Calculated properties

A neutral S antisite on the Se site in a sheet of Ge2SSe (32-atom host supercell) was studied in hybrid DFT (HSE06), where its E_vac − E_VBM equals 5.0 eV. Within RPBE+D3, an atomically thin sheet of GeSSe (No. 156) (1 ML) (remark: doubtful) is found to have an E_vac − E_VBM of 5.6 eV. Within DFT (r2SCAN), the (110) B1 PbSe surface (d_slab = 13.2 Å) is found to have an E_vac − E_VBM of 4.8 eV. the (100) InAl2PAs2 surface (No. 44) (d_slab = 4.1 Å) was studied in HSE06@PBE, where its E_vac − E_VBM equals 6.0 eV.